At the PBEsol on rescaled r2SCAN geometries level, Cl trapped at a vacancy of Al in Ti2AlN (P63/mmc) (Cl next to 3 Ti) (remark: not checked against measurements) shows a binding energy of interstitial chlorine to the vacancy excluding ZPE (positive for attraction) of 3.74 eV and a trapping energy of interstitial chlorine at the vacancy (positive if trapping is favourable, including r2SCAN zero-point energy) of 3.76 eV. According to PBEsol on rescaled r2SCAN geometries, Cl trapped at a vacancy of Pt in PtAl2 (Fm-3m) (Cl next to 8 Al) (remark: not checked against measurements; the lowest interstitial has a host atom off its site, which may take a high barrier to reach; in the undisturbed crystal it would dissolve less, bind to vacancies much more strongly and perhaps move faster) has a binding energy of interstitial chlorine to the vacancy excluding ZPE (positive for attraction) of 1.91 eV and a trapping energy of interstitial chlorine at the vacancy (positive if trapping is favourable, including r2SCAN zero-point energy) of 1.91 eV. According to PBEsol on rescaled r2SCAN geometries, Cl bound to the W vacancy in tungsten silicide (I4/mmm) (Cl next to 5 Si) (remark: not checked against measurements) has a binding energy of interstitial chlorine to the vacancy excluding ZPE (positive for attraction) of 5.75 eV and a trapping energy of interstitial chlorine at the vacancy (positive if trapping is favourable, including r2SCAN zero-point energy) of 5.77 eV. At the PBEsol on rescaled r2SCAN geometries level, Cl bound to the Si vacancy in rhodium monosilicide (Pnma) (Cl next to 6 Rh and 2 Si) (remark: not checked against measurements) shows a binding energy of interstitial chlorine to the vacancy excluding ZPE (positive for attraction) of 5.05 eV and a trapping energy of interstitial chlorine at the vacancy (positive if trapping is favourable, including r2SCAN zero-point energy) of 5.05 eV. At the RPBE on rescaled r2SCAN geometries level, Cl trapped at a vacancy of C in Mo2C (Pbcn) (Cl next to 6 Mo) (remark: not checked against measurements; the lowest interstitial has a host atom off its site, which may take a high barrier to reach; in the undisturbed crystal it would dissolve less, bind to vacancies more strongly and perhaps move faster) shows a binding energy of interstitial chlorine to the vacancy excluding ZPE (positive for attraction) of 1.49 eV and a trapping energy of interstitial chlorine at the vacancy (positive if trapping is favourable, including r2SCAN zero-point energy) of 1.49 eV.